First-principles data

Formula & Space group & Case & Method & Remark & Result \\
\hline
O interstitial near the amorphous ZrO2/amorphous Al2O3 interface & - & 5.3 Å into the amorphous ZrO2 from interface 1, bonded to 1 O + 2 Zr at charge +2, bonded to 3 Zr at charge -2 & HISS & one site in one model; the same calculation in HSE06 missed its lab check & transition level above valence band of amorphous ZrO2 (+1/0) 2.03 eV \\
non-crystalline In-Ga oxide of metal composition In:Ga = 2:1 & - & In atom (bonded to 6 O; 3.75 Å from the defect) at an O vacancy (charge +2; the missing O was bonded to 2 In and 1 Ga; nearest metals Ga at 2.0 Å, In at 2.3 Å, In at 2.6 Å, Ga at 2.9 Å and Ga at 3.7 Å) & HSE06 on r2SCAN geometries & such values missed their lab check, which had only other elements; a learned potential made the glass & quadrupole coupling C_Q of ¹¹⁵In -242 MHz \\
InSb (space group F-43m) doped with 2.3×10²⁰ cm⁻³ Sn occupying 1.56% of the In sublattice & - & periodic array of neutral dopants, at the undoped r2SCAN+rVV10 lattice, no spin-orbit coupling & LAK on r2SCAN geometries & not checked against measurements & number of free electrons per dopant 1 \\
amorphous ZrSiO4 & - & reaction Si-O + H2 → Si-H + H-O of one molecule with one Si-O bond, at one 1.67 Å bond picked for a low product, with the attacked Si bonded to 4 O, and the leaving O to 1 Si and 2 Zr at angles of 98° and 105° to the bond, at the transition state & r2SCAN+rVV10 & a learned potential made the glass & Bader charge of the attacked Si 3.16 e; Bader charge of the leaving O -1.27 e; Bader charge of the molecule's attacking H -0.28 e; Bader charge of the transferred H 0.24 e \\
non-crystalline Ga-Zn oxide of metal composition Ga:Zn = 5:1 & - & Ga atom (bonded to 4 O; 3.31 Å from the defect) at an O vacancy with one H 2.2 Å away (charge -1; as H on metal; the missing O was bonded to 2 Ga and 1 Zn; the metals nearest to the vacant site are Ga at 1.6 Å, Ga at 1.7 Å, Zn at 2.4 Å, Ga at 3.0 Å and Ga at 3.1 Å) & r2SCAN meta-GGA & not checked against measurements; a learned potential made the glass; metals trap two of the electrons; without the cell's charged background, about 0.2 eV higher per unit of positive charge; with the core hole its sign may differ & initial-state Ga 1s binding-energy shift (relative to its element's mean in the defect-free film) 0.31 eV; initial-state Ga 1s binding-energy shift (relative to the same atom without the defect) 0.06 eV \\
isolated slab with 5 metal-atom layers built from bulk non-polar Pbcn HfO2 in the (111) orientation & - & indexed on a 4.9 × 5.7 × 5.2 Å cell, with 2 × (O replaced by 2 F) on each face per 48 Å² cell & r2SCAN+rVV10 & not checked against measurements; the bare film is only metastable & energy change from the bare film (per O replaced by 2 F, taking up HF and giving off H2O, negative if favorable) -2.657 eV; change in ionisation energy from the bare film (from the bulk band edge, mean of both faces) 1.32 eV \\
Ag single adatom on graphene, 3% biaxial stretch & - & - & transition-state theory on rev-vdW-DF2 & the same calculation in r2SCAN+rVV10 missed its lab check on barriers; the prefactor is assumed, and may be tenfold off; only a scale, as the barrier is under 3 kT & rate per path of hopping in the easiest direction (25 °C) 5.7e+12 s⁻¹; rate per path of hopping in the easiest direction (100 °C) 7.3e+12 s⁻¹; rate per path of hopping in the easiest direction (250 °C) 1e+13 s⁻¹; rate per path of hopping in the easiest direction (400 °C) 1.4e+13 s⁻¹ \\
CuAl2 & I4/mcm & Bi diffusing by the vacancy mechanism, on Al's site, paired with a vacancy of Al & PBEsol on r2SCAN geometries & not checked against measurements & solute-vacancy binding energy (positive if they attract) 0.67 eV \\